[PBE] Co3PtSi4 (R3, no. 146): K0 = 215 GPa
[PBE] TiAl (P-6m2, no. 187): a-axis lattice constant = 2.878 Å, lattice parameter c = 4.648 Å, theoretical density = 3.728 g/cc, nearest-neighbor distance averaged over all atoms = 2.857 Å; vs expt.: TiAl (P4/mmm): density 3.9 g/cm³
[PBE] IrNiSi2 (Pmn21, no. 31): V/N = 13.5 Å³/atom
[PBE+D4] RbNaLi2O2 (Pmn21, no. 31), -1.2% uniaxial strain along [001]: hole effective mass mh* harmonically averaged over directions = 1.865 m_0
[vdW-DF] NbWSe4, atomically thin sheet, +0.5% biaxial strain in its plane: computed electronic band gap = 0.00 eV
[PBE] Cu2Al2SbPCl2 (C2, no. 5), +0.8% biaxial strain in the (100) plane: computed minimum direct energy gap = 1.599 eV
[r2SCAN] B4P2AsSb (Pmm2, no. 25), +1% uniaxial strain along [001]: a-axis lattice constant = 3.362 Å, unit-cell edge length b = 6.733 Å, lattice parameter c = 4.842 Å, theoretical density = 4.574 g/cc, nearest-neighbor distance averaged over all atoms = 2.034 Å, shortest bond length from P to its first coordination sphere = 1.994 Å
[r2SCAN+D3(BJ)] InAsS4, atomically thin sheet, +4% biaxial strain in its plane: electron affinity (EA) = 6.56 eV
[vdW-DF-cx] LiCrTe2 (P-3m1, no. 164): E_f = -0.48 eV per atom
[PBE] cubic perovskite SrNbO3 (Pm-3m, no. 221) (remark: doubtful: it includes the strain energy of another functional's geometry): E_f = -2.81 eV per atom
[r2SCAN] orthorhombic ZnGeN2: computed electronic band gap = 2.11 eV; vs expt.: band gap 3.2 eV
[WC] KCuH3 (I4/mcm, no. 140), +2.4% uniaxial strain along [110] (remark: doubtful: it relaxed to a cell whose proportions differ from the given one's by over 8%): min. optical phonon freq. at Γ (imag. as negative) = 74.96 cm-1
[r2SCAN] Bi2RuFeO6 (R3, no. 146), +1% biaxial strain in the (0001) plane: density of states N(E) averaged over approximately EF ± 0.2 eV = 0.595 states/eV per atom, spin polarization near EF = 3.03 %, largest single-site spin moment (m_max) = 3.928 μ_B
[PET-OMat-S (machine-learned potential)] GaAl5P3As3 (P3m1, no. 156), -1% biaxial strain in the (0001) plane: ΔE vs. the undeformed cell = 2.319 meV/atom, average in-plane stress (tensile positive) = -1.702 GPa
[PBE+D3(BJ)] Cd2AsCl (P3m1, no. 156), at 1.5 GPa: computed electronic band gap = 0.00 eV
[PBEsol] Ag5Pb2O6 (P-31m, no. 162): density of states N(E) averaged over approximately EF ± 0.4 eV = 0.110 states/eV per atom